Relaxed structures from a DFT study of these cases:
- C on O's site with added H near the interface of amorphous HfO2 on amorphous In3GaZn2O8
- C on O's site near the interface of amorphous HfO2 on amorphous In3GaZn2O8

They can include metastable forms and reference structures, such as a clean host or a free molecule. Learned potentials proposed many of the starting structures, and made any amorphous part.

A periodic cell (CGa10HHf40In30O159Zn20, charge +3), relaxed in r2SCAN:
261
Lattice="11 0 0 0 11 0 0 0 26.6804" pbc="T T T"
O 4.363 5.733 0.337
In 1.722 9.253 0.286
O 5.072 10.99 0.51
Ga 0.826 4.08 0.735
O 3.475 8.255 0.729
In 9.616 1.83 0.94
O 10.496 5.384 0.893
Zn 5.045 1.863 1.069
O 0.409 7.77 1.122
O 6.987 5.294 1.412
Zn 6.901 7.387 1.424
O 7.424 9.649 1.474
O 8.852 7.339 1.57
In 9.619 9.388 1.793
O 0.56 2.614 1.895
O 0.702 10.193 1.927
In 1.847 0.949 2.032
O 1.929 5.038 1.988
In 4.842 9.504 1.969
In 3.647 6.496 2.107
Zn 7.216 0.409 2.264
In 8.869 5.263 2.311
O 3.545 2.159 2.394
Zn 5.903 4.115 2.446
Ga 0.731 6.451 2.408
O 9.234 0.404 2.463
O 6.39 2.26 2.492
O 9.12 3.199 2.723
O 5.379 7.607 2.754
O 3.123 10.406 2.961
Zn 3.007 3.786 3.296
O 2.116 7.314 3.318
O 4.574 5.015 3.47
O 5.784 10.702 3.532
O 10.507 5.89 3.657
In 1.557 9.227 3.749
Zn 4.271 0.887 3.786
Zn 7.742 2.424 3.911
In 10.962 3.42 3.931
O 10.274 9.083 3.895
O 0.695 1.295 4.213
O 7.886 5.648 4.2
In 9.963 0.132 4.493
In 5.754 6.594 4.63
In 9.233 7.377 4.651
O 1.831 3.866 4.819
O 8.017 0.689 4.901
O 7.273 8.089 4.915
In 6.635 9.949 5.301
O 3.529 1.395 5.438
O 7.017 3.103 5.599
O 9.759 3.666 5.6
O 3.854 6.914 5.744
Ga 8.056 4.656 5.797
O 1.865 9.218 5.817
In 1.555 1.355 6.161
In 2.581 5.28 6.16
O 6.282 5.48 6.291
O 4.753 9.723 6.387
O 10.716 0.104 6.494
O 9.884 7.975 6.534
Ga 3.382 8.461 6.599
Zn 5.443 3.591 6.77
Ga 4.26 0.456 6.85
In 7.624 1.474 6.87
Zn 0.293 9.223 6.952
O 7.466 10.411 7.172
O 5.574 1.6 7.4
O 3.753 4.178 7.431
O 8.774 5.334 7.414
O 0.978 5.575 7.414
In 10.539 4.026 7.596
O 2.716 0.431 7.834
O 0.826 2.344 7.906
Ga 9.108 7.083 7.891
O 9.053 2.36 8.028
Zn 6.347 6.102 8.056
O 2.913 8.129 8.41
In 10.319 0.637 8.512
O 6.292 4.134 8.709
O 7.495 7.59 8.687
Zn 1.366 6.698 8.945
O 0.496 9.785 8.873
In 6.953 9.66 8.988
Zn 2.16 2.085 9.287
O 10.359 7.031 9.254
Zn 5.413 1.381 9.396
In 4.302 4.5 9.445
In 2.624 9.998 9.421
In 7.98 3.446 9.627
O 9.008 10.041 9.623
O 4.954 10.447 9.55
O 5.239 6.492 9.655
O 7.262 1.421 9.813
O 9.97 4.268 9.793
O 3.988 2.514 9.897
O 2.638 5.627 10.168
Ga 10.484 8.8 10.22
O 10.319 1.269 10.484
In 3.635 7.405 10.639
O 2.249 0.592 10.679
O 1.268 7.875 10.748
Ga 9.723 5.949 10.768
In 6.877 7.136 10.917
O 7.902 5.333 11.076
O 6.621 9.185 11.12
In 8.471 0.432 11.155
O 1.662 3.07 11.164
O 9.104 7.7 11.273
In 10.644 3.101 11.504
O 3.435 9.26 11.514
Ga 5.083 10.184 11.539
Zn 0.702 0.399 11.75
In 3.511 1.971 11.937
O 8.497 2.659 11.872
O 10.765 9.711 11.996
In 2.113 4.868 12.087
O 5.357 0.928 12.214
O 4.051 4.062 12.24
O 10.762 5.241 12.197
O 4.997 6.9 12.361
In 1.315 8.417 12.764
C 7.993 3.143 12.977
O 8.147 10.676 13.049
O 10.796 1.543 13.07
Zn 7.519 5.064 13.067
In 9.049 8.742 13.074
Ga 5.139 5.181 13.212
O 2.127 6.503 13.445
O 2.49 0.98 13.558
O 5.196 9.906 13.629
O 7.416 2.321 13.731
O 7.548 7.389 13.723
Zn 5.698 8.048 13.814
O 10.617 7.628 13.917
O 1.191 3.936 13.955
Hf 6.319 0.529 14.222
Zn 9.45 0.883 14.291
Hf 0.117 5.721 14.27
Zn 3.365 10.387 14.284
Hf 1.108 2.087 14.64
O 2.218 8.801 14.667
O 4.202 5.274 14.963
O 5.059 1.992 15.101
O 9.37 5.279 15.172
Hf 3.059 6.97 15.33
O 8.033 0.341 15.442
O 10.265 2.379 15.497
Zn 7.93 6.664 15.459
O 0.264 10.858 15.544
O 4.845 7.968 15.601
Hf 5.57 3.918 15.83
O 1.291 6.045 15.948
H 10.546 0.047 16.188
O 2.351 2.341 16.225
O 5.77 10.814 16.172
O 3.049 10.717 16.256
O 7.328 2.815 16.434
O 6.698 5.461 16.415
Hf 9.157 3.707 16.51
Hf 1.448 9.639 16.773
Hf 4.261 1.182 16.87
O 7.641 7.952 16.923
Hf 5.766 8.941 17.135
Hf 7.713 0.9 17.319
O 2.531 7.85 17.303
O 4.503 3.454 17.374
O 10.763 8.187 17.379
O 0.116 4.157 17.532
O 9.474 10.721 17.664
Hf 1.988 3.31 17.91
Hf 0.843 6.513 17.911
O 8.707 4.84 18.097
O 9.202 2.153 18.184
O 5.876 1.276 18.323
Hf 9.014 8.801 18.313
Hf 7.035 6.039 18.36
O 5.335 7.416 18.425
O 4.473 9.9 18.488
O 7.195 10.019 18.457
O 1.272 10.639 18.483
O 3.311 1.853 18.679
O 2.229 5.146 18.788
O 0.837 2.142 19.085
Hf 10.452 0.581 19.262
O 5.989 4.776 19.314
Hf 10.068 3.726 19.431
Hf 5.202 2.986 19.496
O 10.704 5.875 19.546
O 8.325 7.227 19.473
Hf 3.687 8.153 19.471
O 1.533 7.666 19.702
O 10.027 9.464 19.954
Hf 5.885 10.712 20.019
Hf 2.48 0.672 20.135
O 6.81 2.417 20.497
O 8.661 4.529 20.641
O 4.495 1.028 20.733
O 9.793 1.972 20.678
O 3.642 6.561 20.716
O 2.691 9.703 20.744
Hf 1.549 5.734 20.752
O 5.059 9.038 20.899
O 0.595 0.183 21.011
O 0.473 3.979 21.04
O 4.266 3.693 21.164
Hf 9.284 6.355 21.152
Hf 0.681 9.067 21.212
O 7.343 10.627 21.326
O 2.265 1.923 21.732
O 0.12 6.977 21.875
Hf 7.514 3.468 21.982
Hf 0.265 2.125 22.126
O 8.028 7.613 22.087
Hf 4.423 5.489 22.294
O 6.428 5.186 22.378
O 2.263 5.618 22.608
Hf 3.889 9.132 22.635
Hf 4.139 2.144 22.68
Hf 8.197 9.53 22.663
O 1.953 8.562 22.826
O 10.218 9.393 22.776
O 8.88 5.347 23.033
O 4.188 0.029 23.118
O 6.199 2.35 23.22
O 8.935 2.596 23.243
O 4.806 7.373 23.281
O 0.584 0.67 23.725
O 4.045 4.031 23.655
O 0.453 3.252 23.815
Hf 7.272 6.582 23.809
Hf 1.357 6.88 23.887
O 8.616 10.918 24.231
O 7.272 8.642 24.258
Hf 9.734 4.205 24.541
O 3.204 1.819 24.564
Hf 7.523 1.691 24.666
Hf 10.498 10.238 24.703
O 6.128 0.186 24.913
O 10.933 5.902 24.908
O 3.741 9.188 24.856
O 5.757 5.788 24.984
O 2.806 6.305 25.088
O 0.586 8.498 25.246
Hf 4.12 0.111 25.278
Hf 1.175 1.878 25.283
O 8.031 3.511 25.44
O 8.42 6.24 25.466
Hf 3.855 4.305 25.626
Hf 4.5 7.377 25.61
Hf 7.276 9.891 26.083
O 10.842 0.544 26.205
O 10.588 3.109 26.18
O 9.282 9.143 26.207
O 5.293 3.13 26.342
O 2.161 3.498 26.285
Zn 6.754 4.664 26.296
Hf 10.027 7.111 26.361
O 2.381 0.303 26.517
O 7.927 0.961 26.622
O 6.051 8.282 26.556

A periodic cell (CGa10HHf40In30O159Zn20, charge -1), relaxed in r2SCAN:
261
Lattice="11 0 0 0 11 0 0 0 26.6804" pbc="T T T"
O 4.332 5.745 0.328
In 1.725 9.255 0.26
O 5.066 0.013 0.521
Ga 0.835 4.09 0.749
O 3.467 8.261 0.737
O 10.499 5.394 0.907
In 9.617 1.841 0.965
Zn 5.072 1.878 1.097
O 0.401 7.787 1.126
O 7.003 5.3 1.433
Zn 6.901 7.388 1.425
O 7.41 9.657 1.485
O 8.847 7.338 1.58
In 9.607 9.386 1.797
O 0.583 2.62 1.917
O 0.696 10.215 1.894
In 1.875 0.957 2.002
O 1.939 5.058 1.982
In 4.866 9.506 1.963
In 3.659 6.505 2.119
Zn 7.219 0.423 2.29
In 8.883 5.257 2.347
O 3.572 2.157 2.426
Ga 0.731 6.46 2.407
O 9.229 0.402 2.483
O 6.427 2.274 2.535
Zn 5.941 4.117 2.478
O 9.136 3.19 2.764
O 5.386 7.607 2.759
O 3.13 10.412 2.93
Zn 3.037 3.8 3.294
O 2.111 7.342 3.297
O 4.604 5.021 3.469
O 5.79 10.707 3.541
O 10.504 5.925 3.66
In 1.529 9.253 3.691
Zn 4.25 0.852 3.841
O 10.261 9.082 3.881
Zn 7.753 2.437 4.01
In 0.009 3.374 3.982
O 0.707 1.254 4.234
O 7.885 5.61 4.24
In 9.94 0.124 4.512
In 5.783 6.587 4.669
In 9.242 7.369 4.677
O 1.868 3.955 4.782
O 7.296 8.11 4.838
O 8.012 0.699 4.976
In 6.654 9.954 5.326
O 3.521 1.327 5.503
O 9.8 3.666 5.615
O 3.843 6.929 5.635
O 7.058 3.092 5.723
O 1.863 9.338 5.737
Ga 8.085 4.651 5.873
In 1.568 1.091 6.201
In 2.63 5.279 6.21
O 4.758 9.709 6.318
O 6.334 5.539 6.377
O 10.681 0.005 6.484
Ga 3.363 8.48 6.498
O 9.92 7.916 6.552
Ga 4.278 0.399 6.937
Zn 5.506 3.584 6.913
In 7.621 1.413 7.045
Zn 0.352 9.136 6.981
O 7.469 10.327 7.21
O 5.562 1.573 7.437
O 1.028 5.548 7.448
O 3.849 4.292 7.513
O 8.847 5.295 7.453
In 10.626 3.973 7.635
O 2.742 0.255 7.912
O 0.903 2.241 7.863
Ga 9.175 7.031 7.947
O 9.144 2.343 8.049
Zn 6.359 6.067 8.201
O 2.821 8.085 8.209
In 10.361 0.578 8.504
O 6.345 4.095 8.802
O 7.568 7.529 8.75
O 0.519 9.763 8.835
Zn 1.503 6.721 8.98
In 7.036 9.606 9.096
Zn 2.182 1.872 9.293
O 10.448 7.025 9.285
Zn 5.457 1.272 9.497
O 7.349 1.229 9.581
In 4.308 4.478 9.586
In 2.67 9.722 9.556
O 5.014 10.317 9.568
In 8.066 3.419 9.717
O 9.071 10.014 9.688
O 4 2.435 9.806
O 10.118 4.268 9.76
O 5.311 6.431 9.873
Ga 10.532 8.8 10.236
O 2.654 5.708 10.255
O 10.531 1.194 10.444
O 1.341 8.097 10.702
O 2.384 0.421 10.763
Ga 9.83 5.907 10.791
In 8.596 0.582 11.133
In 7.047 7.012 11.073
O 1.713 2.981 11.154
O 8.064 5.22 11.174
O 6.694 9.059 11.216
In 3.87 7.096 11.289
O 9.192 7.662 11.335
In 10.675 3.044 11.519
O 3.616 9.09 11.621
Ga 5.189 10.109 11.581
O 8.616 2.676 11.658
Zn 0.788 0.378 11.787
In 3.587 1.975 11.863
O 5.484 0.943 11.95
O 4.084 4.166 11.97
In 2.06 4.802 12.132
O 10.798 9.723 12.064
O 10.921 5.253 12.171
O 5.516 6.643 12.659
In 1.342 8.373 12.785
Zn 7.94 3.969 12.983
O 8.148 10.86 12.983
O 10.901 1.514 13.102
In 9.12 8.873 13.063
O 2.604 6.627 13.19
Ga 5.262 4.797 13.25
O 5.292 10.109 13.647
O 2.779 1.189 13.666
C 6.33 3.246 13.805
Hf 6.441 0.947 13.947
O 10.703 7.527 13.861
Zn 5.885 8.227 13.932
O 1.244 3.957 13.977
O 7.731 7.856 14.105
O 9.169 4.666 14.386
Hf 10.96 5.611 14.364
Zn 3.473 10.384 14.365
Zn 9.73 0.74 14.561
H 3.951 1.787 14.619
O 2.26 8.804 14.649
Hf 1.129 2.062 14.707
O 4.387 5.309 14.977
O 4.776 1.698 15.183
O 8.006 0.684 15.299
Hf 3.183 6.981 15.288
O 0.433 10.966 15.351
Zn 8.296 6.738 15.498
O 10.346 2.485 15.594
O 4.891 8.076 15.619
Hf 5.765 3.9 15.819
O 1.496 5.965 15.809
O 2.324 2.302 16.313
O 6.983 5.44 16.308
O 9.99 5.971 16.258
O 3.092 10.653 16.308
Hf 9.175 3.894 16.41
O 5.957 10.879 16.389
O 7.37 2.825 16.589
Hf 1.316 9.746 16.645
O 7.62 7.939 17.036
Hf 4.309 1.022 17.105
Hf 5.82 8.986 17.182
Hf 7.718 0.909 17.286
O 2.502 7.847 17.3
O 4.606 3.236 17.359
O 10.786 8.301 17.369
O 0.106 4.112 17.584
Hf 0.641 6.429 17.632
O 9.419 10.685 17.634
Hf 1.983 3.298 17.951
O 8.604 4.685 18.219
O 9.244 2.08 18.256
Hf 7.066 6.05 18.288
Hf 9.014 8.811 18.337
O 5.271 7.457 18.41
O 5.967 1.261 18.504
O 4.439 10.01 18.517
O 1.246 10.688 18.464
O 7.209 9.96 18.617
O 2.157 5.197 18.716
O 3.315 1.885 18.794
Hf 10.442 0.577 19.218
O 0.851 2.146 19.17
O 5.897 4.856 19.219
Hf 3.554 8.181 19.32
Hf 10.015 3.679 19.422
Hf 5.223 3.029 19.464
O 10.656 5.893 19.499
O 8.307 7.191 19.488
O 1.448 7.739 19.743
O 9.978 9.491 20.002
Hf 5.909 10.717 20.09
Hf 2.461 0.674 20.167
O 6.795 2.558 20.577
Hf 1.497 5.796 20.625
O 3.593 6.622 20.639
O 9.783 1.95 20.722
O 8.695 4.519 20.735
O 2.688 9.706 20.745
O 4.499 1.043 20.805
O 5.061 9.058 20.919
O 0.593 0.191 21.026
O 0.453 4.009 21.047
O 4.233 3.724 21.135
Hf 9.273 6.36 21.117
Hf 0.668 9.078 21.196
O 7.321 10.725 21.459
O 2.265 1.937 21.77
O 0.071 6.994 21.889
Hf 0.268 2.167 22.091
Hf 7.499 3.541 22.061
O 8.026 7.627 22.105
Hf 4.361 5.521 22.194
O 6.378 5.245 22.374
O 2.237 5.655 22.527
Hf 3.882 9.142 22.589
Hf 4.142 2.169 22.657
Hf 8.196 9.54 22.687
O 1.937 8.576 22.833
O 10.207 9.412 22.816
O 4.163 0.035 23.142
O 8.815 5.344 23.094
O 6.181 2.396 23.299
O 8.917 2.605 23.311
O 4.773 7.383 23.287
O 4.022 4.084 23.621
O 0.588 0.685 23.741
O 0.433 3.269 23.829
Hf 7.242 6.601 23.808
Hf 1.336 6.876 23.824
O 7.253 8.658 24.278
O 8.605 10.921 24.283
O 3.218 1.862 24.578
Hf 9.723 4.211 24.562
Hf 7.519 1.712 24.698
Hf 10.501 10.258 24.706
O 6.125 0.196 24.93
O 10.915 5.919 24.903
O 3.717 9.206 24.884
O 5.749 5.8 25.006
O 2.786 6.31 25.056
O 0.571 8.509 25.25
Hf 4.116 0.129 25.27
Hf 1.169 1.903 25.276
O 8.041 3.518 25.511
O 8.393 6.284 25.496
Hf 3.859 4.313 25.593
Hf 4.469 7.386 25.597
Hf 7.268 9.9 26.09
O 10.835 0.577 26.217
O 10.596 3.126 26.21
O 9.278 9.156 26.23
O 2.164 3.522 26.286
Zn 6.748 4.693 26.312
O 5.291 3.151 26.365
Hf 10.021 7.121 26.359
O 2.377 0.323 26.515
O 6.029 8.295 26.568
O 7.915 0.972 26.663

A periodic cell (CGa10HHf40In30O159Zn20, charge -1), relaxed in r2SCAN:
261
Lattice="11 0 0 0 11 0 0 0 26.6804" pbc="T T T"
O 4.329 5.742 0.333
In 1.72 9.25 0.259
O 5.06 0.01 0.523
Ga 0.83 4.085 0.748
O 3.462 8.256 0.739
O 10.497 5.391 0.91
In 9.613 1.837 0.962
Zn 5.066 1.875 1.097
O 0.396 7.782 1.127
O 6.998 5.295 1.433
Zn 6.896 7.384 1.428
O 7.41 9.652 1.483
O 8.843 7.332 1.579
In 9.602 9.382 1.796
O 0.575 2.616 1.915
O 0.691 10.212 1.893
In 1.869 0.955 2.002
O 1.935 5.051 1.984
In 4.861 9.501 1.963
In 3.654 6.501 2.124
Zn 7.216 0.421 2.282
In 8.877 5.253 2.347
O 3.565 2.156 2.421
Ga 0.726 6.453 2.405
O 9.226 0.4 2.48
O 6.42 2.272 2.536
Zn 5.933 4.114 2.477
O 9.131 3.187 2.767
O 5.383 7.602 2.76
O 3.127 10.41 2.929
Zn 3.032 3.794 3.299
O 2.104 7.335 3.297
O 4.6 5.016 3.473
O 5.79 10.704 3.535
O 10.499 5.918 3.661
In 1.525 9.248 3.684
Zn 4.253 0.851 3.832
O 10.257 9.079 3.879
Zn 7.745 2.436 4.008
In 0.003 3.378 3.982
O 0.706 1.256 4.226
O 7.879 5.605 4.242
In 9.939 0.124 4.505
In 5.784 6.581 4.671
In 9.24 7.365 4.676
O 1.861 3.954 4.786
O 7.295 8.106 4.83
O 8.01 0.697 4.971
In 6.656 9.949 5.32
O 3.527 1.351 5.488
O 9.798 3.664 5.622
O 3.843 6.931 5.625
O 7.058 3.092 5.724
O 1.86 9.336 5.727
Ga 8.083 4.652 5.878
In 1.568 1.104 6.19
In 2.632 5.282 6.207
O 4.754 9.721 6.297
O 6.335 5.543 6.389
O 10.677 0.016 6.477
O 9.911 7.921 6.55
Ga 3.366 8.486 6.484
Ga 4.282 0.414 6.915
Zn 5.509 3.583 6.912
In 7.626 1.402 7.035
Zn 0.345 9.141 6.963
O 7.465 10.319 7.208
O 5.57 1.571 7.444
O 1.035 5.555 7.449
O 3.852 4.292 7.509
O 8.846 5.306 7.453
In 10.626 3.982 7.632
O 2.745 0.264 7.884
O 0.898 2.249 7.854
Ga 9.166 7.045 7.952
O 9.13 2.338 8.063
Zn 6.371 6.072 8.215
O 2.848 8.086 8.198
In 10.369 0.574 8.505
O 6.351 4.088 8.803
O 7.565 7.546 8.768
O 0.529 9.76 8.811
Zn 1.516 6.735 8.971
In 7.04 9.645 9.118
Zn 2.193 1.871 9.271
O 10.445 7.025 9.282
Zn 5.455 1.268 9.506
In 2.679 9.727 9.533
O 7.345 1.144 9.604
In 4.313 4.475 9.581
O 4.996 10.312 9.597
In 8.065 3.403 9.712
O 9.092 9.999 9.69
O 4.007 2.437 9.806
O 10.118 4.274 9.751
O 5.337 6.419 9.903
O 2.678 5.72 10.246
Ga 10.552 8.804 10.228
O 10.554 1.175 10.445
O 2.381 0.426 10.715
O 1.357 8.086 10.659
Ga 9.843 5.912 10.787
O 1.722 3 11.129
In 7.075 7.039 11.088
In 8.632 0.554 11.16
O 8.077 5.232 11.174
O 6.687 9.077 11.243
In 3.891 7.101 11.298
O 9.217 7.666 11.349
In 10.682 3.037 11.476
O 8.612 2.664 11.628
Ga 5.173 10.12 11.611
O 3.598 9.089 11.655
Zn 0.837 0.398 11.835
In 3.555 1.968 11.865
O 5.454 0.965 11.979
O 4.084 4.155 11.968
In 2.062 4.822 12.105
O 10.852 9.725 12.057
O 10.924 5.236 12.175
O 5.518 6.628 12.688
In 1.387 8.392 12.741
Zn 8.018 4.001 12.953
O 8.272 10.831 13.032
O 10.877 1.578 13.082
Ga 5.357 4.776 13.142
In 9.177 8.854 13.095
O 2.596 6.648 13.189
O 2.624 1.055 13.537
O 5.287 10.117 13.663
C 6.399 3.316 13.777
O 10.759 7.528 13.858
Zn 5.928 8.269 13.947
Hf 6.359 1.053 13.98
O 1.351 3.972 13.996
O 7.755 7.806 14.085
O 9.2 4.671 14.393
Hf 10.998 5.617 14.359
Zn 3.472 10.481 14.35
Zn 9.678 0.759 14.482
O 2.241 8.858 14.648
Hf 1.158 2.031 14.685
H 3.349 4.598 14.869
O 4.137 5.164 14.994
O 7.953 0.771 15.286
O 4.992 1.786 15.307
Hf 3.107 7.153 15.348
O 0.396 10.98 15.341
Zn 8.249 6.67 15.501
O 10.377 2.476 15.573
O 4.926 7.977 15.622
Hf 5.804 3.779 15.844
O 1.51 5.967 15.817
O 10.004 5.968 16.249
O 2.343 2.34 16.286
O 6.84 5.465 16.31
O 3.079 10.673 16.298
Hf 9.248 3.876 16.408
O 5.968 10.779 16.428
O 7.412 2.861 16.626
Hf 1.279 9.786 16.647
Hf 4.327 1.038 17.042
O 7.631 7.911 17.041
Hf 5.832 8.938 17.21
Hf 7.709 0.894 17.268
O 2.488 7.891 17.265
O 4.544 3.34 17.416
O 10.785 8.306 17.369
O 0.131 4.116 17.58
Hf 0.627 6.422 17.635
O 9.394 10.68 17.635
Hf 2.036 3.304 17.948
O 9.268 2.086 18.233
O 8.618 4.698 18.192
Hf 7.053 6.018 18.302
Hf 9.008 8.796 18.348
O 5.255 7.411 18.44
O 5.963 1.267 18.469
O 4.443 9.968 18.537
O 1.227 10.704 18.459
O 7.203 9.923 18.646
O 2.155 5.216 18.716
O 3.321 1.851 18.765
Hf 10.437 0.588 19.211
O 0.867 2.158 19.169
O 5.942 4.831 19.305
Hf 10.026 3.684 19.414
Hf 3.576 8.186 19.363
Hf 5.213 3.015 19.476
O 10.655 5.898 19.496
O 8.298 7.18 19.494
O 1.461 7.747 19.741
O 9.979 9.488 20.001
Hf 5.894 10.711 20.081
Hf 2.453 0.683 20.16
O 6.793 2.505 20.578
Hf 1.498 5.802 20.63
O 9.778 1.96 20.711
O 8.689 4.512 20.721
O 3.589 6.614 20.667
O 4.49 1.046 20.798
O 2.677 9.721 20.76
O 5.043 9.046 20.925
O 0.579 0.198 21.021
O 0.448 4.015 21.047
O 4.225 3.714 21.144
Hf 9.268 6.353 21.119
Hf 0.663 9.083 21.197
O 7.291 10.702 21.469
O 2.259 1.937 21.772
O 0.07 6.995 21.883
Hf 7.496 3.522 22.041
Hf 0.263 2.167 22.087
O 8.02 7.618 22.108
Hf 4.362 5.511 22.208
O 6.378 5.227 22.385
O 2.23 5.643 22.535
Hf 3.872 9.139 22.604
Hf 4.136 2.162 22.663
Hf 8.187 9.53 22.69
O 1.931 8.571 22.838
O 10.202 9.409 22.814
O 4.161 0.033 23.144
O 8.821 5.341 23.087
O 6.176 2.389 23.297
O 8.909 2.599 23.302
O 4.769 7.378 23.295
O 4.017 4.074 23.63
O 0.581 0.681 23.738
O 0.426 3.264 23.828
Hf 7.242 6.589 23.809
Hf 1.333 6.868 23.826
O 7.251 8.647 24.283
O 8.598 10.914 24.284
O 3.21 1.854 24.58
Hf 9.716 4.208 24.559
Hf 7.513 1.706 24.693
Hf 10.496 10.253 24.703
O 6.12 0.19 24.932
O 10.913 5.913 24.906
O 3.712 9.203 24.887
O 5.746 5.795 25.01
O 2.781 6.307 25.061
Hf 4.111 0.126 25.274
Hf 1.161 1.899 25.274
O 0.566 8.505 25.251
O 8.036 3.511 25.507
O 8.393 6.268 25.495
Hf 3.853 4.31 25.6
Hf 4.467 7.381 25.6
Hf 7.266 9.894 26.09
O 10.828 0.573 26.214
O 10.59 3.124 26.208
O 9.274 9.149 26.228
O 2.158 3.515 26.287
Zn 6.745 4.685 26.312
O 5.286 3.146 26.365
Hf 10.018 7.115 26.36
O 2.371 0.318 26.517
O 6.023 8.293 26.572
O 7.909 0.968 26.663
